Simulation summary

Task: estimate the r2SCAN+rVV10 result for the reaction Al-O-H* + TiCl4 → Al-O-TiCl3* + HCl (next cycle's ligand exchange; following O-H* + AlMe3 → O-AlMe2* + CH4 and then O-AlMe2* + H2O → O-AlMe(OH)* + CH4 and then O-AlMe(OH)* + H2O → O-Al(OH)2* + CH4; the grafted Al is bonded to one O and one OH of the surface) on α-cristobalite SiO2(101) with 4.9 single silanols per nm² (1.63 nm² cell) (remark: the starting surface has a lower form).
Answer: post-reaction HOMO level of the slab relative to E_vac (any gaseous by-product removed) -8.14 eV, slab LUMO energy relative to vacuum after the reaction step (any gaseous product removed) -4.23 eV and outward dipole of the supercell after the reaction and removal of any gaseous by-product, minus that of the pre-reaction surface -0.23 e Å